First-principles data

[PBEsol] Bi2 Ti4 V1 (I4/mcm): N(E) within ~0.4 eV of EF = 0.934 states/eV per atom, isotropic shear modulus μ (Hill approximation) = 46.04 GPa, aggregate Young's modulus Y (VRH) = 114.9 GPa, elastic constant C11 = 145.0 GPa, elastic constant C12 = 46.34 GPa, elastic constant C13 = 39.43 GPa
[AM05] Al1 Ca1 Ga3 (I4mm), neutral vacant Ca site (Va_Ca), supercell size: 25 atoms: N(E) within ~0.4 eV of EF = 0.294 states/eV per atom
[r2SCAN] Rh3Bi2S2 (I213), neutral H interstitial, 28-atom cell (remark: doubtful: the cells may differ in a second way, such as a distortion that only some of them made, so their differences needn't come from the stated change): N(E) within ~0.4 eV of EF = 0.414 states/eV per atom
[mBEEF] Al1 As1 Ga2 N2 (Pm), neutral vacant N site (Va_N) (site 1 of 4), supercell size: 24 atoms: N(E) within ~0.4 eV of EF = 0.162 states/eV per atom
[HISS] Co4 Cu1 Ni1 (R3) (remark: doubtful: the cells may be in different spin or electronic states, so their differences needn't come from the stated change): N(E) within ~0.4 eV of EF = 0.239 states/eV per atom, spin polarization near EF = -21.59 %, maximum atom-resolved spin moment = 2.006 μ_B
[PBEsol] Pd20 Te7 (R-3), Fe replacing Pd (Fe_Pd) (site 1 of 4), 1/20 substitution: N(E) within ~0.4 eV of EF = 0.493 states/eV per atom, spin polarization near EF = -13.69 %, net magnetic moment of the simulation cell (spin only) = 2.832 μ_B, maximum atom-resolved spin moment = 2.662 μ_B
[r2SCAN+SOC] Al5 In3 Pt6 Si1 (R3): N(E) within ~0.4 eV of EF = 0.182 states/eV per atom, mixing energy relative to Pt6In8Si and Pt6Al8Si in the R-3 structure = 59.59 meV/atom
[r2SCAN] Pt4Cu5Ge (P-1), neutral Pt vacancy (next to 7 Cu, 2 Ge and 3 Pt), 30-atom cell: N(E) within ~0.4 eV of EF = 0.324 states/eV per atom
[PBEsol] Ni1 Rh1 (I41/amd), neutral vacant Ni site (Va_Ni), supercell size: 36 atoms: N(E) within ~0.4 eV of EF = 1.611 states/eV per atom
[HSE06] titanium(II) sulfide (TiS) (P-6m2), O replacing S (O_S), 1/18 substitution: N(E) within ~0.4 eV of EF = 0.131 states/eV per atom
[r2SCAN] Mo14 Nb1 W1 (P4/mmm): N(E) within ~0.4 eV of EF = 0.547 states/eV per atom
[HSE06] CaRuB (P4/nmm), neutral Ru interstitial, 24-atom cell: N(E) within ~0.4 eV of EF = 0.410 states/eV per atom
[PBEsol] Ge1 Ta1 V1 (P-62m), Cr replacing vanadium (Cr_V), 1/9 substitution: N(E) within ~0.4 eV of EF = 0.800 states/eV per atom, spin polarization near EF = -16.17 %, net magnetic moment of the simulation cell (spin only) = 7.603 μ_B, maximum atom-resolved spin moment = 1.161 μ_B
[r2SCAN+rVV10] Ca1 Ga1 La1 Si1 (Amm2), Sn replacing Si (Sn_Si), 1/7 substitution: N(E) within ~0.4 eV of EF = 0.461 states/eV per atom
[PBEsol] RuCoGaGe (F-43m): N(E) within ~0.4 eV of EF = 0.478 states/eV per atom
[PBEsol] Ti4Fe3Pd (P4/mmm): N(E) within ~0.4 eV of EF = 0.900 states/eV per atom, spin polarization near EF = 14.27 %, maximum atom-resolved spin moment = 0.459 μ_B